Computed values

Calculations on the (101) surface of Sr4Bi2O [I4/mmm] (ending in SrO over Sr, from the bulk band edges) with r2SCAN+rVV10 yield an EA of 1.05 eV.
With r2SCAN+rVV10 with HSE06 band edges, we obtain for a F vacancy in C₈H₄F₃N [No. 14] (4e Wyckoff site, (x, y, z) = (0.2, 0.61, 0.25)) (remark: further charges may be stable) a zero-phonon line (ZPL) for electron capture at q = +1 of 3.43 eV, a Franck–Condon shift for electron capture at charge +1 of 0.28 eV, a mean phonon energy E_ph for capture of an electron by the +1 charge state of 115 meV, a classical electron capture barrier for charge state +1 of 8.82 eV, a vertical emission energy for radiative electron capture by the +1 state of 3.15 eV and a free-to-bound emission linewidth at 300 K (electron capture in charge state +1) of 0.43 eV.
With r2SCAN meta-GGA, we obtain for a (100)-oriented surface of Pd₇Se₄ [No. 18] (outermost layer Pd, subsurface Se) an isotropic surface stress f (tensile positive) of 0.7 N/m.
With HSE06 hybrid DFT, we obtain for a Be–Sn defect pair (Be_C–Sn_C) in diamond (carbon) an ε(+/0) − E_v of 0.45 eV, a donor ionization energy (+/0) of 4.85 eV, an acceptor ionization energy (0/-) of 4.89 eV, an E_c − ε(0/-) of 0.42 eV, an ε(-/2-) − E_v of 5.27 eV and an E_c − ε(-/2-) of 0.03 eV.
With r2SCAN+rVV10 with HSE06 band edges, we obtain for antisite Na on the Mg sublattice in Na₁₄Mg₂Te₉ [No. 147] (remark: further charges may be stable) an unpaired-electron count n_unp at a net charge of 0 of 1 and an unpaired-electron count n_unp at a net charge of -1 of 0.00.
With r2SCAN meta-GGA, we obtain for the (001) surface of Zr2Te [Pnma] (ending in Te over 2 Zr and, on the other side, ending in Te over Zr) an averaged surface energy E_surf of 1.28 J m⁻² and an isotropic part of the mean tensile surface stress of 1.3 N/m.
Calculations on Ge on the P site in CaGa₂P₂ [No. 194] with HSE06 hybrid DFT yield an acceptor ionization energy (0/-) of 0.01 eV and an E_c − ε(0/-) of 0.75 eV.
Calculations on a (101)-oriented surface of ZnCoPdO₄ [No. 74] (outermost layer a half-occupied layer of Co, subsurface Zn) with r2SCAN meta-GGA yield a Δz of surface Co (positive away from the slab center) of -0.15 angstrom.
With HSE06 hybrid DFT, we obtain for the (102) surface of Cd4TeSeS2 [I-42m] (ending in Cd over Cd2TeSeS2, from the bulk band edges) an EA of 4.60 eV.
Calculations on the (111) surface of C20H28CoNa2O26 [P-1] (ending in HO3 over CH5O, from the bulk band edges) with HSE06 hybrid DFT yield an EA of 3.79 eV.
Calculations on In vacancy in InGa7N8 [Cm] with r2SCAN with HSE06 band edges yield an acceptor ionization energy (0/-) of 1.57 eV, an E_c − ε(0/-) of 1.12 eV, an ε(2-/3-) − E_v of 2.52 eV and an E_c − ε(2-/3-) of 0.17 eV.
With r2SCAN meta-GGA, we obtain for the (100) surface of Ti8ON7 [Fm-3m] (ending in Ti4ON3 over Ti) a work function φ of 2.53 eV.
With r2SCAN meta-GGA, we obtain for an isolated P solute atom in Sc₂Ru₅GaSi₂ [No. 127] (remark: it replaces Si; with a chemical potential of -1.9 eV for the replaced atom) a solution energy E_sol (elemental solute reference) of -2.70 eV.
Calculations on Sr₂P [No. 164] with r2SCAN+rVV10 yield an exfoliation energy per unit area of 44.6 meV Å⁻², an exfoliation energy of 253 meV per atom, an E_exf (lower-energy stacking) of 45.5 meV Å⁻², a single-layer electronic density of states at the Fermi energy of 0.91 per eV per atom and a single-layer work function Φ of 3.21 eV.
Calculations on Naᵢ diffusion in silicon carbide [No. 216] (3C, +1 charge state) with HSE06 hybrid DFT yield a 3D migration barrier of 1.97 eV.
With HSE06 hybrid DFT, we obtain for Zr on the Hf site in ferroelectric orthorhombic hafnium oxide an acceptor ionization energy (0/-) of 5.67 eV and an E_c − ε(0/-) of 0.41 eV.
With r2SCAN meta-GGA, we obtain for a (001)-oriented surface of LaAuAl₃ [No. 107] (outermost layer a half-occupied layer of La, subsurface Al) a work function φ of 2.70 eV.
With r2SCAN with HSE06 band edges, we obtain for the Zn self-interstitial in ZnSc₂O₄ [No. 227] (remark: further charges may be stable) an ε(2+/0) − E_v of 4.38 eV and an E_c − ε(2+/0) of 0.50 eV.
Calculations on a (110)-oriented surface of Ni₃Sb₄O₆F₆ [No. 217] (outermost layer a half-occupied layer of Ni₂F₂, subsurface Sb) with r2SCAN+U yield a m_loc of the uppermost Ni sites of 1.65 Bohr magnetons.
With r2SCAN with HSE06 band edges, we obtain for F on the S site in AgCu₂PS₄ [No. 31] (4b position, fractional coordinates 0.22, 0.66, 0.63, optimal growth conditions for forming the defect) an energy of defect formation with the Fermi level at the gap centre of 1.50 eV.
Calculations on a F–F defect pair (Fᵢ–Fᵢ) in m-zirconia with HSE06 hybrid DFT (remark: shallow levels aren't counted) yield a minimum stable charge of -2 e.
Calculations on the (001) surface of AlTaO4 [C2/m] (ending in 2 O over Al, from the bulk band edges) with HSE06 hybrid DFT yield a valence band maximum below the vacuum level of 8.30 eV.
Calculations on a (110)-oriented surface of YFe₄Al₈ [No. 139] (outermost layer YFe₂, subsurface 2 Al) with r2SCAN meta-GGA yield a work function φ of 3.48 eV.
With r2SCAN+rVV10, we obtain for a (101)-oriented surface of Sr₄As₂O [No. 139] (outermost layer SrO, subsurface Sr, from the bulk band edges) a valence band maximum below the vacuum level of 2.41 eV.